First-principles data

When NiCoFe2 (space group P4/mmm) ((001) biaxial strain, ε = +2%) is calculated with PBEsol (remark: doubtful), the energy relative to the unstrained structure is 4.940 meV/atom. When GaIn4PSb4 (space group Cm) ((010) biaxial strain, ε = -2%) is calculated with r2SCAN, the energy relative to the unstrained structure is 8.118 meV/atom and the mean biaxial stress (tension positive) is -2.069 GPa. When ordered Zn0.25Cd0.75O (space group P-43m) ((111) biaxial strain, ε = -1%) is calculated with PET-OMat-S (machine-learned potential), the energy relative to the unstrained structure is 1.545 meV/atom and the mean biaxial stress (tension positive) is -1.551 GPa. We ran Stillinger-Weber (force field) on 4H-ZnS (space group P63mc) (shear strain of +1.5% between the [11-20] and [1-100] directions) and found that its energy relative to the unstrained structure is 0.309 meV/atom and its stress in shear is 0.315 GPa.